DFT results

Bi2Sb2STe5 (space group P2/m), sheet, 1 layer
functional: HSE06+D3
effective mass of electrons: 0.11 m0

tetragonal NaAgIn2Te4 (space group I-42m)
functional: r2SCAN+rVV10
effective mass of electrons: 0.11 m0